DFT results

Sn₂CaSrTeS₃ (Pm, no. 6) by DFT (PBEsol) (remark: doubtful) → static dielectric constant 31.2
Zn₃Mg₃S₂Se₄ (Cm, no. 8) by DFT (PBEsol) → lowest optical phonon at the zone centre (negative if imaginary) 49.77 cm⁻¹
TiOsTe (titanium osmium telluride) (F4̄3m, no. 216), lattice fixed to that of TiFeTe by DD-r2SCANH → computed band gap 1.48 eV
MgSrS₂O₈ (R3̄, no. 148) by RS-DDH → computed band gap 10.21 eV
Nb₂ZnCl₆ (niobium zinc chloride) (C2/m, no. 12), lattice fixed to that of Nb₂CdCl₆ by rVV10 (remark: without LO-TO splitting) → highest zone-center phonon 329 cm-1
ScGaAlN3 (I4mm), +1.5% biaxial strain in the (110) plane by HSE06 hybrid DFT → computed smallest direct gap 2.006 eV, energy relative to the unstrained cell 5.383 meV/atom, mean in-plane stress, positive in tension 5.769 GPa
TiAuAl2 (P4/mmm) by r2SCAN meta-GGA → lowest optical phonon at the zone centre (negative if imaginary) 132.8 cm⁻¹
Ag2Bi2O2SSe (P4mm) by r2SCAN meta-GGA → computed band gap 0.82 eV
Ag4SnIn (P4/mmm) by DFT (PBEsol) → volume 18.9 Å³/atom
Ti2Ru3Ga (P4/mmm) by revTPSS → volume 13.9 Å³/atom
CsPbCl3 (Pm-3m), on the lattice of CsYbCl3 by PBEsol+SOC (remark: without LO-TO splitting) → highest zone-center phonon 228 cm-1
HgCdSe₂ (mercury cadmium selenide) (Cm, no. 8) by Stillinger-Weber (force field) → lowest optical phonon at the zone centre (negative if imaginary) 53.25 cm⁻¹